First-principles data

The etch step (*Si)2(*SiH)Si• + Cl2(g) → (*Si)2(*SiH)SiCl + Cl(g) (the dangling bond taking Cl from Cl2) on (2×1) Si(100) with one hydrogen atom chemisorbed on each atom of the surface dimers (cell area 1.18 nm²) was studied in r2SCAN+rVV10, where its Si-Cl distance at the transition state (a bond that the reaction forms) equals 3.01 Å, its scissile Cl–Cl bond length in the transition-state geometry equals 2.17 Å and its lower limit for the imaginary reaction-coordinate frequency of the activated complex equals 246 1/cm.
the Nb(110) surface carrying 19.6 adsorbed sulfur atoms per nm², with no termination before adsorption (0.92 nm² supercell) was studied in r2SCAN+rVV10 (remark: a rebuilt layer, which a real surface needn't reach; from a provisional projection), where its average back-bond ICOHP to Nb before surface modification (bonds that stay intact, surface Nb that receives 2 added S) equals -1.87 eV and its final-state average ICOHP of the unbroken back bonds to Nb of surface Nb atoms having 2 added S neighbours equals -1.56 eV.